First-principles data

Formula, Space group, System, Theory, Calculated smallest direct gap [eV]
wurtzite SnC, P63mc, "(11-20) surface, 7.1 Å film, hydrogen-capped", DFT (PBEsol), 2.708